the cleavage of PH2* into PH* and H* on Al/Cu-terminated η2-CuAl(001) (setting with b shortest and a longest) was studied in r2SCAN+rVV10//rev-vdW-DF2 (remark: not checked against measurements), where its reaction energy at infinite separation of the adsorbed species equals 0.00 eV.